Task: estimate the r2SCAN meta-GGA result for NaBiWMoO8 (I-4).
Answer: magnitude of e²qQ/h at the Bi site 14.4 MHz, Bi NQR frequency ν_NQR (highest line) 2.39 MHz, V_zz(W) 24.6 ×10²¹ V/m², W-site field-gradient asymmetry parameter 0.00, V_zz(Mo) 1.75 ×10²¹ V/m² and Mo-site field-gradient asymmetry parameter 0.00

Q: What does r2SCAN meta-GGA give for Ca3Co2Cu2P4 (P-3m1)?
A: The magnitude of e²qQ/h at the Cu site is 57.9 MHz and the Cu NQR frequency ν_NQR (highest line) is 28.9 MHz.

Task: estimate the r2SCAN meta-GGA result for LaY2ScO (lanthanum yttrium scandium oxide) (P4/mmm).
Answer: magnitude of e²qQ/h at the O site 0.524 MHz and O NQR frequency ν_NQR (highest line) 0.157 MHz

Q: What does r2SCAN meta-GGA give for LaTc2Al2B (lanthanum technetium aluminum boride) (P4/mmm)?
A: The magnitude of e²qQ/h at the Tc site is 55.5 MHz, the Tc NQR frequency ν_NQR (highest line) is 9.14 MHz, the V_zz(Al) is -0.03 ×10²¹ V/m², the V_zz(B) is 1.65 ×10²¹ V/m², the B-site field-gradient asymmetry parameter is 0.00 and the magnitude of e²qQ/h at the B site is 1.62 MHz.

Task: estimate the r²SCAN+rVV10 result for I2Te2Th (C2/m).
Answer: magnitude of e²qQ/h at the I site 262 MHz and I NQR frequency ν_NQR (highest line) 71.0 MHz

Q: What does r2SCAN meta-GGA give for Pd2ZrTe4 (palladium zirconium telluride) (Cmcm)?
A: The magnitude of e²qQ/h at the Zr site is 25.8 MHz and the Zr NQR frequency ν_NQR (highest line) is 7.46 MHz.

Q: What does r2SCAN meta-GGA give for Ni2MnGe (nickel manganese germanide) (Cmcm)?
A: The magnitude of e²qQ/h at the Mn site is 25.5 MHz, the Mn NQR frequency ν_NQR (highest line) is 7.63 MHz, the V_zz(Ge) is 7.24 ×10²¹ V/m², the Ge-site field-gradient asymmetry parameter is 0.96, the magnitude of e²qQ/h at the Ge site is 34.3 MHz and the Ge NQR frequency ν_NQR (highest line) is 5.26 MHz.

Task: estimate the r²SCAN+rVV10 result for FLaSe2Sr (P4/nmm).
Answer: magnitude of e²qQ/h at the La site 40.3 MHz, La NQR frequency ν_NQR (highest line) 8.64 MHz, V_zz(F) -0.42 ×10²¹ V/m² and F-site field-gradient asymmetry parameter 0.00

Q: What does r2SCAN meta-GGA give for double perovskite BiLaO6Sr2?
A: The magnitude of e²qQ/h at the La site is 22.8 MHz, the La NQR frequency ν_NQR (highest line) is 4.49 MHz, the V_zz(Bi) is 4.44 ×10²¹ V/m², the Bi-site field-gradient asymmetry parameter is 0.74, the magnitude of e²qQ/h at the Bi site is 45.4 MHz and the Bi NQR frequency ν_NQR (highest line) is 7.21 MHz.

Task: estimate the r²SCAN+U result for CrH6K3O6 (R-3c).
Answer: magnitude of e²qQ/h at the Cr site 0.022 MHz, Cr NQR frequency ν_NQR (highest line) 0.011 MHz, V_zz(O) 13.4 ×10²¹ V/m², O-site field-gradient asymmetry parameter 0.38, magnitude of e²qQ/h at the O site 8.31 MHz and O NQR frequency ν_NQR (highest line) 2.43 MHz

Task: estimate the r2SCAN meta-GGA result for La2Ni3CuAs4 (lanthanum nickel copper arsenide) (P-4m2).
Answer: magnitude of e²qQ/h at the Cu site 4.01 MHz and Cu NQR frequency ν_NQR (highest line) 2.01 MHz

Q: What does r2SCAN meta-GGA give for Sc2Cu4Zn5 (Fmmm)?
A: The magnitude of e²qQ/h at the Cu site is 8.88 MHz and the Cu NQR frequency ν_NQR (highest line) is 4.44 MHz.

Task: estimate the r2SCAN meta-GGA result for KNpN2 (C2/m).
Answer: magnitude of e²qQ/h at the N site 0.340 MHz and N NQR frequency ν_NQR (highest line) 0.303 MHz

Q: What does r2SCAN meta-GGA give for intermetallic Ca2Ag4Zn3Al (P-4m2)?
A: The magnitude of e²qQ/h at the Al site is 5.51 MHz and the Al NQR frequency ν_NQR (highest line) is 1.65 MHz.

Task: estimate the r2SCAN meta-GGA result for intermetallic ScZrGa4 (Immm).
Answer: magnitude of e²qQ/h at the Zr site 17.9 MHz, Zr NQR frequency ν_NQR (highest line) 5.08 MHz, V_zz(Ga) 3.46 ×10²¹ V/m², Ga-site field-gradient asymmetry parameter 0.06, magnitude of e²qQ/h at the Ga site 14.3 MHz and Ga NQR frequency ν_NQR (highest line) 7.17 MHz

Task: estimate the r2SCAN meta-GGA result for intermetallic Mg3PdGa (Pmmn).
Answer: magnitude of e²qQ/h at the Ga site 22.4 MHz and Ga NQR frequency ν_NQR (highest line) 11.4 MHz